Simulation summary

A 2D slab of Mo2SSe3 (uniaxially strained by +4% along a shortest lattice vector) was studied in HSE06, where its calculated band gap equals 1.81 eV.
tetragonal BaCuGaP2 (I-4m2) (+1% axial strain in the [100] direction) was studied in WC, where its calculated band gap equals 0.00 eV.
Within HSE06@PBE, cubic CaF2 (Fm-3m) is found to have a calculated band gap of 9.20 eV. Measurements on CaF2 (Fm-3m) find a band gap of 12.0 eV (fluorite).
tetragonal Sc3In2N5 (I4/mmm) was studied in PBE0, where its calculated band gap equals 2.06 eV.